Simulation summary

* triclinic Ag$_3$S$_2$SbSeTe in P1, triclinic: TPSSh (remark: doubtful: it includes the strain energy of another functional's geometry) energy of mixing from Ag3SbS2Se2 and Ag3SbS2Te2 in the C2 structure 2.347 meV/atom